Crystal  Space group  Theory  Minimum plasma frequency over polarization directions [eV]  Total solar absorptance of a smooth, flat surface [%]  −ε1/ε2 at 633 nm  Reflectance (633 nm) [%]  ΔR between polarizations at 633 nm [points]
K6HCl3  R3m  DFT (r2SCAN)  0.00  59  2.33  35  95